Simulation summary

α-cristobalite SiO2(101) with 4.9 single silanols per nm², after adding 4.9 HCl per nm², one impact of a neutral 25 eV Ar atom, θ_i = 0°, b = 1.69 Å from H at +0.7 Å and 1.79 Å from O at 0 Å relative to the top, T_slab = 0 K, depth positive below the host's top atom and negative above; r2SCAN molecular dynamics (remark: one trajectory, not a mean); kinetic energy of the projectile (at 36.9 fs) 22.35 eV; kinetic energy of the projectile (at 43.1 fs) 20.59 eV; kinetic energy of the projectile (at 66.5 fs) 3.44 eV; kinetic energy of the projectile (at 147.5 fs) 2.92 eV; kinetic energy of the projectile (at 210.5 fs) 3.09 eV; kinetic energy of the projectile (at 277.7 fs) 2.83 eV